DFT results

DFT-r2SCAN predicts that Ru2Pt (P-62m) (on the lattice of Ru2Ni) has a resistivity from phonons at 300 K (in the basal plane) of 16.79 μΩ cm, a resistivity from phonons at 300 K (along c) of 13.19 μΩ cm, an electron-phonon coupling constant λ of 0.551 and an electrons' mean free path at 300 K of 4.422 nm.

DFT-r2SCAN predicts that tetragonal AuPtMg₂Ba (I4mm, no. 107) has a resistivity from phonons at 300 K (in the basal plane) of 15.53 μΩ cm, a resistivity from phonons at 300 K (along c) of 10.77 μΩ cm, an electron-phonon coupling constant λ of 0.267 and an electrons' mean free path at 300 K of 12.98 nm.

DFT-r2SCAN gives Mg2Rh (I4/mcm) a resistivity from phonons at 300 K (in the basal plane) of 5.351 μΩ cm, a resistivity from phonons at 300 K (along c) of 11.19 μΩ cm, an electron-phonon coupling constant λ of 0.203 and an electrons' mean free path at 300 K of 19.24 nm.

DFT-r2SCAN predicts that Hf4AlC2Te (P-6m2) has a resistivity from phonons at 300 K (in the basal plane) of 15.18 μΩ cm, a resistivity from phonons at 300 K (along c) of 108.4 μΩ cm, an electron-phonon coupling constant λ of 0.184 and an electrons' mean free path at 300 K of 14.72 nm.